r2SCAN+rVV10 gives a Mn-for-Hg substitution (Mn_Hg) in hexagonal HgO (1 in 12) a lattice constant a of 3.482 Å, a lattice constant c of 8.661 Å, a mean distance from the doped site to its 2 nearest neighbours of 1.939 Å and a change in volume per atom of -3.939 %.